Calculated properties

Within r2SCAN, tetragonal W2Si (I4/mcm, No. 140) is found to have a volumetric mass density of 15.20 g/cm³, an E_hull (compound itself excluded from the hull) of 21 meV per atom, an atomization energy per atom of 7.00 eV atom⁻¹ and a D(E_F) of 0.54 per eV per atom. orthorhombic VAl2O4 (Imma, No. 74) (element: V) was studied in PBEsol+U+V, where its average Hubbard interaction ⟨U⟩ by the linear-response (LR) method equals 6.23 eV, its metal–ligand Hubbard ⟨V⟩ (LR) equals 0.79 eV and its PBEsol+U+V d-orbital weight at the VBM equals 74 %. Within r²SCAN+U, BeCrCl4 (P42/mcm) is found to have a total magnetic moment per atom of 0.00 μ_B/atom. IrInSn (Fddd) was studied in r2SCAN, where its total magnetic moment per atom equals 0.00 μ_B/atom. dolomite-type SrMgC2O6 was studied in HSE06, where its computed E_g (direct) equals 7.27 eV. Within r2SCAN, tetragonal Sn2GaNaS6 (I-42d, No. 122) is found to have an enthalpy of formation of -0.70 eV atom⁻¹. Within r²SCAN+U, monoclinic NiBi2BaO6 (P2_1, No. 4) is found to have a highest magnetic moment on any atom of 1.67 μ_B, a magnetization of 0.00 T and an energetic preference for ferromagnetism over the lowest-lying alternative ordering of -29 meV per magnetic atom. Within the RPA on formation and cohesion (on PBEsol's orbitals), trigonal SnTeS4 (P-3m1, No. 164) (remark: from white Sn) is found to have a RPA energy of formation ΔE_f of -0.20 eV atom⁻¹.